Calculated properties

rhombohedral CeFeO<sub>3</sub> (R-3c) / PBEsol+SOC (remark: doubtful) / DOS within ~0.2 eV of E<sub>F</sub> 1.428 states/eV per atom / maximum local spin moment 2.227 Bohr magnetons / largest magnitude of the atomic orbital moment μ<sub>L</sub> 0.460 Bohr magnetons